crystal & symmetry & system & method & remark & result \\
\hline
Cs3B6H12Se4Br & P63mc & Se_{B} center, site 6c at 0.23 0.77 0.37 & r2SCAN with HSE06 band edges & - & number of unpaired electrons per defect of charge +1 0.00; number of unpaired electrons per defect of charge 0 1; number of unpaired electrons per defect of charge -1 0.00 \\
Y4Al4O11 & P1 & Vac_{O} center, site 1a at 0.22 0.84 0.71 & r2SCAN with HSE06 band edges & The perfect crystal gains by a distortion that a defect or a carrier set off in another calculation, so it is probably unstable at 0 K, and these numbers are for the undistorted form & number of unpaired electrons per defect of charge +1 1; number of unpaired electrons per defect of charge 0 0.00; number of unpaired electrons per defect of charge -1 1; number of unpaired electrons per defect of charge -2 0.00 \\
Mg2In2Se5 & P-3m1 & N on Se's site, site 2d at 1/3 2/3 0.82 & r2SCAN+rVV10 with HSE06 band edges & further charges may be stable & number of unpaired electrons per defect of charge 0 1; number of unpaired electrons per defect of charge -1 0.00 \\
W7MoSe16 & P-6m2 & H_{i} center & r2SCAN+rVV10 with HSE06 band edges & - & number of unpaired electrons per defect of charge +1 0.00; number of unpaired electrons per defect of charge 0 1; number of unpaired electrons per defect of charge -1 0.00 \\
huntite CaMg3(CO3)4 & - & Vac_{O} center, site 18f at 0.01 0.21 0.18 & r2SCAN with HSE06 band edges & further charges may be stable & number of unpaired electrons per defect of charge +2 0.00; number of unpaired electrons per defect of charge 0 0.00; number of unpaired electrons per defect of charge -1 1; number of unpaired electrons per defect of charge -2 0.00 \\
chalcopyrite-type CuPN2 & - & C_{N} center & r2SCAN with HSE06 band edges & - & number of unpaired electrons per defect of charge 0 1; number of unpaired electrons per defect of charge -1 0.00 \\
MgHgCd2S4 & I-42m & Vac_{Cd} center & r2SCAN+rVV10 with HSE06 band edges & - & number of unpaired electrons per defect of charge +3 1; number of unpaired electrons per defect of charge +2 0.00; number of unpaired electrons per defect of charge 0 0.00; number of unpaired electrons per defect of charge -1 1; number of unpaired electrons per defect of charge -2 0.00 \\
BaCu2GeS4 & P3121 & Sb on Ge's site & r2SCAN with HSE06 band edges & - & number of unpaired electrons per defect of charge +1 0.00; number of unpaired electrons per defect of charge 0 1; number of unpaired electrons per defect of charge -1 0.00 \\
Ag2SnGeS4 & Pmn21 & In_{Sn} center & r2SCAN with HSE06 band edges & - & number of unpaired electrons per defect of charge +1 0.00; number of unpaired electrons per defect of charge 0 1; number of unpaired electrons per defect of charge -1 0.00 \\
B1 lead(II) selenide & - & Pb_{Se} center & r2SCAN+rVV10 with HSE06 band edges & - & number of unpaired electrons per defect of charge +4 0.00; number of unpaired electrons per defect of charge +2 0.00; number of unpaired electrons per defect of charge 0 2; number of unpaired electrons per defect of charge -1 1; number of unpaired electrons per defect of charge -2 0.00 \\
stannite-type Cu2CdSnTe4 & - & Sb_{Sn} center & r2SCAN+rVV10 with HSE06 band edges & - & number of unpaired electrons per defect of charge +1 0.00; number of unpaired electrons per defect of charge 0 1 \\
sodium metaphosphate (NaPO3) & P-1 & C_{O} center, site 2i at 0.13 0.91 0.24 & r2SCAN with HSE06 band edges & - & number of unpaired electrons per defect of charge +2 0.00; number of unpaired electrons per defect of charge 0 2; number of unpaired electrons per defect of charge -1 1; number of unpaired electrons per defect of charge -2 0.00 \\